| crystal | symmetry | system | method | remark | conduction-band effective mass [m_e] |
|---|---|---|---|---|---|
| Ca3Ga2O6 | I4/mmm | - | DFT (r2SCAN) | - | 0.40 |
| SrCu3InS4 | Ama2 | - | DFT-PBEsol | - | 0.19 |
| C50H56F4N4S2 | P-1 | - | PBEsol+D3(BJ) | doubtful | 1.91 |
| LiVRhTl | F-43m | - | vdW-DF-C09 | - | 0.59 |
| Mg4SSe3 | Amm2 | - | DFT (r2SCAN) | - | 0.24 |
| Mg2GeS4 | Fd-3m | - | DFT (r2SCAN) | - | 0.16 |
| PdTe2Br6 | P-1 | - | HSEsol | - | 0.78 |
| Ca4Sn2S3O5 | Pm | +0.5% biaxial strain in the (001) plane | WC | - | 0.32 |
| CdHgZn4Te6 | P3m1 | - | HLE16 | - | 0.13 |
| NaGeBiTe3 | P3m1 | -1% uniaxial deformation along [0001] | SCAN | - | 0.19 |
| Sc2Ge2O5 | P-3m1 | - | r2SCAN+rVV10 | - | 0.59 |
| CdHg2Zn2S5 | R3m | - | r2SCAN-L | - | 0.10 |